Q: What does HISS+SOC give for the (100) surface of LuBiO3 (space group Pnma) (12.2 Å film)?
A: The IP is 6.5 eV.

Q: What does BEEF-vdW give for a (100)-oriented film of AlGaZn$_2$La (~10 Å thick ({100} of the parent tetragonal lattice), outermost Al replaced by Pb)?
A: The WF is 4.0 eV.

Q: What does LDA give for the neutral tellurium vacancy (site 1 of 3) in monoclinic Cd$_2$Mg$_2$SeTe$_3$ (space group C2) (relative to the pure elements, supercell of 32 atoms) (remark: doubtful: it includes the strain energy of another functional's geometry)?
A: The defect formation enthalpy ΔH$_f$ is 3.1 eV.

Q: What does SG4 give for HfZrTiPd2Ni2As4 (space group Pm)?
A: The E$_{mix}$ (ref. Zr$_2$TiPd$_2$Ni$_2$As$_4$ and Hf$_2$TiPd$_2$Ni$_2$As$_4$, both Pm) is 0.662 meV atom⁻¹.